Computed values

Formula  Space group  Case  Functional  Remark  Result
nickel silicide (NiSi)  No. 62  free-standing 1.11 nm thick (001) film, conduction along [010] at 300 K, partitioned by atomic-sphere projection weights, slab of 16 atomic layers cleaved to leave Si 0.59 Å above the underlying Ni plane on each face, ordered array of 5.9 H adatoms per nm² on the upper face  DFT-r2SCAN  -  G$_{layer}$/G$_{total}$ (ballistic, layer 6 from the top, Ni) 8.6 %; G$_{layer}$/G$_{total}$ (ballistic, layer 7 from the top, Ni) 9.0 %; G$_{layer}$/G$_{total}$ (ballistic, layer 8 from the top, Si) 2.2 %; G$_{layer}$/G$_{total}$ (ballistic, layer 9 from the top, Si) 2.1 %; G$_{layer}$/G$_{total}$ (ballistic, layer 10 from the top, Ni) 9.4 %; G$_{layer}$/G$_{total}$ (ballistic, layer 11 from the top, Ni) 9.2 %
Rh  No. 225  free-standing 1.21 nm thick (110) film, 9 atomic layers thick, top surface covered by an ordered fluorine overlayer at 9.8 atoms nm⁻², T = 300 K, current ∥ [1-10], from atomic-sphere projections  DFT-r2SCAN  magnetic here, unlike the bulk, perhaps spuriously; functionals differ widely on its moments  fraction of the ballistic conductance carried by layer 6 from the top 10.8 %; fraction of the ballistic conductance carried by layer 7 from the top 10.4 %; fraction of the ballistic conductance carried by layer 8 from the top 10.8 %; fraction of the ballistic conductance carried by layer 9 from the top 11.2 %
titanium silicide (TiSi$_{2}$)  No. 70  free-standing 1.24 nm thick (111) film, a < b < c setting, 20 atomic layers, Si-terminated on both faces with the cut 0.28 Å above the next Si layer, ordered N adlayer of 4.4 atoms/nm² on the top face, 300 K, current along [1-10], projected onto atomic spheres  DFT-r2SCAN  -  G$_{layer}$/G$_{total}$ (ballistic, layer 18 from the top, Si) 2.2 %; G$_{layer}$/G$_{total}$ (ballistic, layer 19 from the top, Si) 3.1 %; G$_{layer}$/G$_{total}$ (ballistic, layer 20 from the top, Si) 2.5 %
nickel silicide (Ni$_{2}$Si)  No. 62  free-standing 1.23 nm thick (100) film, atomic layers: 30, termination: Ni on both faces, as-cut spacing to next Ni layer: 0.63 Å, temperature: 300 K, transport direction: [010], projection: atomic spheres  DFT-r2SCAN  -  G$_{layer}$/G$_{total}$ (ballistic, layer 13 from the top, Ni) 3.8 %; G$_{layer}$/G$_{total}$ (ballistic, layer 14 from the top, Ni) 4.1 %; G$_{layer}$/G$_{total}$ (ballistic, layer 15 from the top, Si) 0.5 %
PdSi  Pnma  free-standing 1.84 nm thick (001) film, 24 atomic layers, both faces Si-terminated and cut 0.73 Å above the next Pd layer, 300 K, current along [010], by projection on atomic spheres  DFT-r2SCAN  -  G$_{layer}$/G$_{total}$ (ballistic, layer 1 from the top, Si) 4.4 %; G$_{layer}$/G$_{total}$ (ballistic, layer 2 from the top, Pd) 7.3 %; G$_{layer}$/G$_{total}$ (ballistic, layer 3 from the top, Pd) 5.8 %; G$_{layer}$/G$_{total}$ (ballistic, layer 4 from the top, Si) 2.2 %; G$_{layer}$/G$_{total}$ (ballistic, layer 5 from the top, Si) 2.0 %; G$_{layer}$/G$_{total}$ (ballistic, layer 6 from the top, Pd) 5.5 %
intermetallic Nb$_{3}$Al  No. 223  free-standing 1.5 nm thick (100) film, 11-layer slab, Al/Nb-terminated on both sides, transport along the lower-conductivity in-plane <100> direction at 300 K, projected onto atomic spheres  DFT-r2SCAN  magnetic here, unlike the bulk, perhaps spuriously; functionals differ widely on its moments  proportion of the total ballistic conductance G$_{bal}$ on the Al and Nb atoms of plane 1 from the top 10.4 %; G$_{layer}$/G$_{total}$ (ballistic, layer 2 from the top, Nb) 5.3 %; proportion of the total ballistic conductance G$_{bal}$ on the Al and Nb atoms of plane 3 from the top 10.4 %; G$_{layer}$/G$_{total}$ (ballistic, layer 4 from the top, Nb) 6.9 %; proportion of the total ballistic conductance G$_{bal}$ on the Al and Nb atoms of plane 5 from the top 13.2 %; G$_{layer}$/G$_{total}$ (ballistic, layer 6 from the top, Nb) 7.3 %
intermetallic PtAl  No. 198  free-standing 3.1 nm thick (110) film, 54-atomic-layer slab, both surfaces Al-terminated and cut 0.65 Å above the next Al/Pt layer, T = 300 K, transport along [001], projected onto atomic spheres  DFT-r2SCAN  -  G$_{layer}$/G$_{total}$ (ballistic, layer 13 from the top, Al) 0.3 %; proportion of the total ballistic conductance G$_{bal}$ on the Al and Pt atoms of plane 14 from the top 2.3 %; G$_{layer}$/G$_{total}$ (ballistic, layer 15 from the top, Pt) 2.1 %; G$_{layer}$/G$_{total}$ (ballistic, layer 16 from the top, Pt) 1.9 %; proportion of the total ballistic conductance G$_{bal}$ on the Al and Pt atoms of plane 17 from the top 2.1 %; G$_{layer}$/G$_{total}$ (ballistic, layer 18 from the top, Al) 0.2 %
TiSi  Pnma  free-standing 1.75 nm thick (001) film, 28 atomic layers, both faces Si/Ti-terminated and cut 1.13 Å above the next Si/Ti layer, 300 K, current along [010], by projection on atomic spheres  DFT-r2SCAN  -  G$_{layer}$/G$_{total}$ (ballistic, layer 1 from the top, Ti) 9.0 %; G$_{layer}$/G$_{total}$ (ballistic, layer 2 from the top, Si) 0.4 %; G$_{layer}$/G$_{total}$ (ballistic, layer 3 from the top, Si) 0.5 %; G$_{layer}$/G$_{total}$ (ballistic, layer 4 from the top, Ti) 7.7 %; G$_{layer}$/G$_{total}$ (ballistic, layer 5 from the top, Ti) 6.4 %; G$_{layer}$/G$_{total}$ (ballistic, layer 6 from the top, Si) 0.5 %
Ru2Al3  I4/mmm  free-standing 1.43 nm thick (001) film, 10 atomic layers, both faces Al-terminated and cut 1.26 Å above the next Ru layer, 300 K, current along [010], by projection on atomic spheres  DFT-r2SCAN  -  G$_{layer}$/G$_{total}$ (ballistic, layer 7 from the top, Ru) 19.3 %; G$_{layer}$/G$_{total}$ (ballistic, layer 8 from the top, Al) 1.1 %; G$_{layer}$/G$_{total}$ (ballistic, layer 9 from the top, Ru) 25.8 %; G$_{layer}$/G$_{total}$ (ballistic, layer 10 from the top, Al) 2.0 %